Task: estimate the r2SCAN result for tetragonal YPm2Si2 (space group P4/mbm).
Answer: heat of formation -0.78 eV per atom